HSE06 predicts that V_O + F near the interface of m-HfO2(001) on amorphous SiO2 (d = 0.7 Å from interface 1 into m-HfO2) (remark: one site in one model; shallow levels aren't counted; its rebonding leaves an atom further out short of a bond) has a stable charge state with the Fermi level at the VBM of monoclinic HfO2 of 1 e and a most stable charge state with the Fermi level at the conduction-band minimum of monoclinic HfO2 of -1 e.